monoclinic NaHClBr [Cm, monoclinic], +1.5% biaxial strain in the (100) plane; HSE06; calculated band-gap energy: 5.66 eV
tetragonal CdZnSi₂As₄ [I4̄, tetragonal], +1% biaxial strain in the (100) plane; PBEsol; calculated band-gap energy: 0.78 eV
orthorhombic Mg₇CdO₈ [Pmmm, orthorhombic], on the lattice of Mg7ZnO8; MVS; calculated band-gap energy: 4.38 eV
trigonal PbGe₈Si₃ [P3m1, trigonal], at 2 GPa; r2SCAN50; calculated band-gap energy: 1.71 eV